First-principles data

interstitial O in amorphous InGaZnO4 of low density (4.75 g/cm³), at a site where it rests at charge 0 as a peroxide ion, with O bonded to Ga at 1.84 Å, and O bonded to Zn at 1.90 Å, In at 2.18 Å, Fermi level at the conduction band minimum, against ½O2 by HSE06 hybrid DFT (remark: a learned potential made the glass; not checked against measurements, and a related check on crystals missed; a single hole may be bound too weakly; one site in one model) => E_form, charge state -1 0.19 eV
methylated amorphous SiO2 as a model for SiOCH, with 2.8 Si–CH3 nm⁻² and 1.4 OH nm⁻², reaction O-H* + SiMe2(nOct)(NMe2) → O-SiMe2(nOct)* + HNMe2 (SiMe2(nOct)(NMe2) = (dimethylamino)dimethyl(octyl)silane), in-plane cell area 2.90 nm², pressure of the gas 10 Pa by transition-state theory on rev-vdW-DF2//r2SCAN+rVV10 (remark: this method missed its lab check on sticking probabilities; one patch of a glass that a learned potential made; the slab may have a lower form) => log10 of the net rate per site in s⁻¹ at 150 °C, ignoring competing reactions -2.3, log10 of the net rate per site in s⁻¹ at 250 °C, ignoring competing reactions -2.9, log10 of the net rate per site in s⁻¹ at 350 °C, ignoring competing reactions -3.3, log10 of the net rate per site in s⁻¹ at 450 °C, ignoring competing reactions -3.5
CH3CH2CH2CH adsorbed on the Ru(10-15) surface by r2SCAN+rVV10//rev-vdW-DF2 (remark: the same calculation in rev-vdW-DF2 missed its lab check) => energy of formation from CH4(g) and H2(g) 2.07 eV
zinc blende BN, v_B–v_N complex, charge +1, spin 1/2, about Cs symmetry, nucleus: N with 4 B at 1.56 to 1.58 Å, 2.44 Å from the atom with the most spin, mean of 2 alike by HSE06 hybrid DFT => PAW-sphere p spin population of the atom 0.030 electrons
Si(111) with every top Si atom bearing a single H, etch step (*Si)3SiF + H2O2(g) → (*Si)2SiF(OH) + *Si(OH) (H2O2 breaking the Si-Si back bond), A = 1.15 nm² per surface cell by rev-vdW-DF2//r2SCAN+rVV10 (remark: not checked against measurements) => reaction energy relative to the separated reactants -3.43 eV
β-Si3N4(0001) surface terminated with 6.0 NH2 and 6.0 NH per nm², band of the symmetric N-H stretch of weakly hydrogen-bonded NH2 bonded to Si (5 modes per cell) at the reacting site before the step N-H* + Hf(NEtMe)4 → N-Hf(NEtMe)3* + HNEtMe, A_cell = 1.5 nm² by GGA-PBEsol => average length of the stretching bonds 1.023 Å
F-terminated m-HfO2(-111) (18.3 F nm⁻²), ligand transfer F* + NbCl5 → Cl* + NbFCl4, which hands Cl to a top Hf atom (originally bonded to 5 F and 3 O), A = 1.31 nm² per surface cell by transition-state theory on RPBE//r2SCAN+rVV10 (remark: r2SCAN+rVV10 missed its lab check on barriers; a higher saddle may lie on the way; the products lie above the transition state; the starting site has a lower form; the surface is metastable, as it has a lower form; this method's largest rise lies between other states) => log10 r (r in s⁻¹ per free site) from the gas phase at 1 Torr, 150 °C -24.2, log10 r (r in s⁻¹ per free site) from the gas phase at 1 Torr, 250 °C -19.8, log10 r (r in s⁻¹ per free site) from the gas phase at 1 Torr, 350 °C -16.7